Computed values

| Compound | Space group | Case | Theory | Result |
|---|---|---|---|---|
| Zr3As | P42/n | - | r2SCAN | calculated band-gap energy 0.00 eV |
| cubic CaPtBi intermetallic | F-43m | (100)-oriented surface | r2SCAN+rVV10 | WF 4.05 eV |
| rhombohedral B₆PoO₁₂ | R-3 | - | r2SCAN+rVV10 | D_calc 3.93 g/cc; E_compound − E_competing phases 160 meV atom⁻¹; E_coh 6.01 eV atom⁻¹ |
| monoclinic CsNaLiAlO₃ | Cc | - | r2SCAN | bulk modulus B_0 52 GPa |